Computed values

compound & case & method & remark & highest occupied state relative to that of the polar Pca2_1 film (anion alignment) [eV] & ΔE_C relative to the polar Pca21 film (aligned at the anions) [eV] \\
\hline
Gd:HfO2 in the antipolar Pbca phase, 12.5 cation% Gd, with compensating V_O on 3.12% of O sites & in-plane cell vectors of the polar phase's (111) plane scaled by 0% biaxial strain, own orientation of lowest energy, one special quasi-random Hf28Gd4O62 cell & HSE06 on r²SCAN+rVV10 geometries & not checked against measurements; 4f levels left out & -0.06 & 0.00 \\